Calculated properties

r²SCAN+U shifted to the HSE06 gap predicts that tetragonal CsAcW<sub>2</sub>O<sub>7</sub> [P4/mmm, No. 123] has an index of refraction at 589 nm for light polarized perpendicular to the c-axis of 2.35 and a n (E ∥ c, λ = 589 nm) of 2.24.
r²SCAN+rVV10 shifted to the HSE06 gap gives Cs4KTl3Br8 [R-3m] an index of refraction at 589 nm for light polarized perpendicular to the c-axis of 1.86 and a n (E ∥ c, λ = 589 nm) of 1.84.
r²SCAN shifted to the HSE06 gap predicts that orthorhombic Pb<sub>2</sub>(CO<sub>3</sub>)F<sub>2</sub> [Pbcn, No. 60] has a refractive index n along [100] at λ = 589 nm of 1.99, a refractive index n along [010] at λ = 589 nm of 1.99 and a n (E ∥ c, λ = 589 nm) of 1.88.
r²SCAN+U shifted to the HSE06 gap gives rhombohedral CrV<sub>2</sub>MoO<sub>6</sub> [R3, No. 146] an index of refraction at 589 nm for light polarized perpendicular to the c-axis of 2.61 and a n (E ∥ c, λ = 589 nm) of 2.68.
r²SCAN shifted to the HSE06 gap gives tetragonal K<sub>5</sub>O<sub>2</sub>Cl [I4/mcm, No. 140] an index of refraction at 589 nm for light polarized perpendicular to the c-axis of 1.76 and a n (E ∥ c, λ = 589 nm) of 1.84.
r²SCAN+rVV10 shifted to the HSE06 gap gives orthorhombic Fr<sub>4</sub>AgBr<sub>3</sub> [Cmmm, No. 65] a refractive index n along [100] at λ = 589 nm of 2.01, a refractive index n along [010] at λ = 589 nm of 2.00 and a n (E ∥ c, λ = 589 nm) of 2.09.
r²SCAN+rVV10 shifted to the HSE06 gap predicts that UOI [C2/m] has an index of refraction at 589 nm along a principal axis tilted 18° from a of 2.60, a n at 589 nm along the indicatrix axis 23° from the crystallographic c axis of 2.89 and a refractive index n along [010] at λ = 589 nm of 3.20.
r²SCAN+rVV10 shifted to the HSE06 gap predicts that K2Cd2Te2S [C2/m] has a n at 589 nm along the indicatrix axis 5° from the crystallographic c axis of 2.50, a 589 nm index of refraction with vibration direction approximately normal to (100) of 2.58 and a refractive index n along [010] at λ = 589 nm of 2.67.
r²SCAN+rVV10 shifted to the HSE06 gap gives monoclinic C<sub>13</sub>H<sub>13</sub>NO<sub>3</sub>S [P2<sub>1</sub>, No. 4] a n at 589 nm along the indicatrix axis 41° from the crystallographic c axis of 1.75, an index of refraction at 589 nm along a principal axis tilted 37° from a of 1.79 and a refractive index n along [010] at λ = 589 nm of 1.82.
r²SCAN shifted to the HSE06 gap gives orthorhombic BiPO<sub>4</sub> (bismuth phosphate) [Pmn2<sub>1</sub>, No. 31] a refractive index n along [100] at λ = 589 nm of 2.01, a refractive index n along [010] at λ = 589 nm of 2.00 and a n (E ∥ c, λ = 589 nm) of 2.01.
r²SCAN+rVV10 shifted to the HSE06 gap predicts that monoclinic K<sub>3</sub>AcNp<sub>2</sub>Se<sub>6</sub> [C2/m, No. 12] has a n at 589 nm along the indicatrix axis 32° from the crystallographic c axis of 2.30, a refractive index n along [010] at λ = 589 nm of 2.71 and an index of refraction at 589 nm along a principal axis tilted 48° from a of 2.99.
r²SCAN+U shifted to the HSE06 gap predicts that KCrF3 [I4/mcm] has an index of refraction at 589 nm for light polarized perpendicular to the c-axis of 1.64 and a n (E ∥ c, λ = 589 nm) of 1.49.
r²SCAN shifted to the HSE06 gap gives triclinic BaZnP<sub>2</sub>O<sub>7</sub> (barium zinc pyrophosphate) [P-1, No. 2] a n(589 nm) at 16° from the b axis of 1.67, a n at 589 nm along the indicatrix axis 37° from the crystallographic c axis of 1.68 and an index of refraction at 589 nm along a principal axis tilted 47° from a of 1.69.
Experimentally, CaTh(PO4)2 (brabantite, P21/c) has a refractive index of 1.78 (single crystal, at 589 nm). r²SCAN shifted to the HSE06 gap predicts that triclinic CaTh(PO<sub>4</sub>)<sub>2</sub> (calcium thorium phosphate) [P-1, No. 2] has a n at 589 nm along the indicatrix axis 25° from the crystallographic c axis of 1.75, a n(589 nm) at 29° from the b axis of 1.77 and a refractive index n along [100] at λ = 589 nm of 1.79.
r²SCAN shifted to the HSE06 gap predicts that tetragonal Na<sub>2</sub>CaPaF<sub>8</sub> [I-4m2, No. 119] has an index of refraction at 589 nm for light polarized perpendicular to the c-axis of 1.47 and a n (E ∥ c, λ = 589 nm) of 1.48.
r²SCAN+rVV10 shifted to the HSE06 gap predicts that C10H16Cl2N2O4 [P21/c] has a refractive index n along [010] at λ = 589 nm of 1.67, a n at 589 nm along the indicatrix axis 17° from the crystallographic c axis of 1.68 and an index of refraction at 589 nm along a principal axis tilted 51° from a of 2.12.